Simulation summary

r2SCAN predicts that Zn$_{2}$SrGe$_{2}$ (#12) has an interband ε2 (3 eV) of 22 and an interband ε2 (5 eV) of 7.5.
r2SCAN gives TiNbCP (P-3m1) an interband ε2 (3 eV) of 15 and an interband ε2 (5 eV) of 10.
r2SCAN gives SnGaAg$_{2}$Ba (#129) an interband ε2 (3 eV) of 7.4 and an interband ε2 (5 eV) of 5.2.
r2SCAN gives HfPd$_{2}$Sb (#123) an interband ε2 (3 eV) of 17 and an interband ε2 (5 eV) of 9.5.
r2SCAN predicts that SrAl2Sn2 (I4/mmm) has an interband ε2 (0.5 eV) of 33, an interband ε2 (0.75 eV) of 12, an interband ε2 (1 eV) of 6.4, an interband ε2 (1.25 eV) of 5.8, an interband ε2 (1.5 eV) of 5.6 and an interband ε2 (2 eV) of 22.
r2SCAN gives Al$_{2}$Y$_{2}$Ge$_{2}$C (#139) an interband ε2 (3 eV) of 12 and an interband ε2 (5 eV) of 11.
r2SCAN gives RhAuSn4 (P4/mmm) an interband ε2 (0.5 eV) of 53, an interband ε2 (0.75 eV) of 39, an interband ε2 (1 eV) of 34, an interband ε2 (1.25 eV) of 28, an interband ε2 (1.5 eV) of 21 and an interband ε2 (2 eV) of 28.
r2SCAN gives La4Ni3Ir (Pmm2) an interband ε2 (0.5 eV) of 42, an interband ε2 (0.75 eV) of 26, an interband ε2 (1 eV) of 24, an interband ε2 (1.25 eV) of 25, an interband ε2 (1.5 eV) of 26 and an interband ε2 (2 eV) of 24.
r2SCAN predicts that SnInRh$_{3}$Se$_{2}$ (#166) has an interband ε2 (3 eV) of 13 and an interband ε2 (5 eV) of 8.6.
r2SCAN gives YPTe (#62) an interband ε2 (3 eV) of 15 and an interband ε2 (5 eV) of 12.
r2SCAN predicts that ZnReTi$_{2}$ (#123) has an interband ε2 (3 eV) of 26 and an interband ε2 (5 eV) of 13.
r2SCAN gives SnMnSb (#69) an interband ε2 (0.5 eV) of 79, an interband ε2 (0.75 eV) of 69, an interband ε2 (1 eV) of 69, an interband ε2 (1.25 eV) of 55, an interband ε2 (1.5 eV) of 49 and an interband ε2 (2 eV) of 30.
r2SCAN gives Au$_{11}$CuSr (#12) an interband ε2 (0.5 eV) of 90, an interband ε2 (0.75 eV) of 55, an interband ε2 (1 eV) of 38, an interband ε2 (1.25 eV) of 28, an interband ε2 (1.5 eV) of 18 and an interband ε2 (2 eV) of 9.5.
r2SCAN predicts that AuLi$_{2}$ (#62) has an interband ε2 (0.5 eV) of 54, an interband ε2 (0.75 eV) of 35, an interband ε2 (1 eV) of 35, an interband ε2 (1.25 eV) of 31, an interband ε2 (1.5 eV) of 19 and an interband ε2 (2 eV) of 7.8.
r2SCAN gives Co$_{2}$MnMgC (#123) an interband ε2 (3 eV) of 12 and an interband ε2 (5 eV) of 7.4.
r2SCAN gives Sn$_{2}$Ni$_{7}$SiP$_{2}$ (#139) an interband ε2 (3 eV) of 11 and an interband ε2 (5 eV) of 7.0.